{"compound": "(001)-oriented polar orthorhombic ZrO₂ (space group Pca2_1) between short-circuited (110)-oriented vanadium electrodes", "system": "abrupt single-domain model, 8 cation planes across the film, bcc V lattice-matched to the film by strain, cubic fluorite as the polarization reference", "method": "r2SCAN+rVV10", "remark": "not checked against measurements", "εzz at the film center (relative to bulk at the same in-plane lattice) [%]": 0.3, "average out-of-plane polar displacement of cations relative to anions in the bulk [Å]": 0.29}